* CdMg3SeTe3 (Amm2): HSE06 calculated direct gap Eg,dir 2.217 eV, hole conductivity effective mass (directional harmonic mean) 0.405 mₑ
* LaPt4Ag (F-43m): r²SCAN EPC constant λ 0.810, electron MFP at 300 K 3.712 nm
* Ti3VC2P2 (P3m1): PET-OMAD-S (machine-learned potential) E_form -1.06 eV/atom
* SrNiSnGe2 (I4mm): BLYP mean density of states in a window of roughly ±0.2 eV centred on EF 0.463 states/eV per atom
* layered hexagonal MgMoN2, (11-20) in-plane biaxial strain of +2.4%: HSE03 calculated direct gap Eg,dir 2.097 eV
* Zn2SnSiAs4 (I-42m), +1.6% biaxial strain in the (001) plane, other dimensions held: HISS calculated electronic band gap 0.98 eV
* Be3Zn2S5 (R3m): HSE12 calculated electronic band gap 3.98 eV
* Cs2Ag2SeTe (P4mm): LDA E_form -0.63 eV/atom
* Y2ScPt6Pd3 (C2/m), (010) in-plane biaxial strain of -1.5%: LDA mean density of states in a window of roughly ±0.4 eV centred on EF 0.686 states/eV per atom
* ordered Mg0.5Cd0.25Zn0.25S (P-42m): PBEsol+U lowest q = 0 optical phonon frequency ν_opt (minus sign if imaginary) 67.44 cm⁻¹, average ε∞ 5.034, long-wavelength refractive index n∞ averaged over polarisation directions 2.244, birefringence n∥ − n⊥ relative to the optic axis -0.031
* In3Ga3As4Sb2 (P3m1): PBEsol C44 24.82 GPa, isotropic Poisson ratio (VRH) 0.280, HV (empirical estimate) 4.262 GPa, vL (polycrystal) 4.082 km s⁻¹, shear sound speed (polycrystalline) 2.258 km s⁻¹, Debye temperature from elastic constants 248.4 K
* Sc7GaN8 (Cmmm): r²SCAN volumetric mass density 4.616 g/cm³, avg. NN distance rNN 2.228 Å, a-axis lattice constant 6.319 Å, lattice constant b 8.941 Å, unit cell dimension c 6.322 Å, mean bond length between the Ga site and its 6 nearest neighbours 2.223 Å
* MgSiAsP (I2_12_12_1): r²SCAN V/N 22.0 Å³/atom
* Ti3RuCu4 (P4/mmm): r²SCAN net magnetic moment μ 0.02 Bohr magnetons per atom
* B20 cobalt monosilicide, under uniaxial strain of +2.4% in the [110] direction: GFN1-xTB (tight binding) strain-induced change in total energy 3.777 meV atom⁻¹, longitudinal stress in uniaxial tension (+) or compression (−) 4.279 GPa
* Y2Rh (Fm-3m): TM V/N 25.8 Å³/atom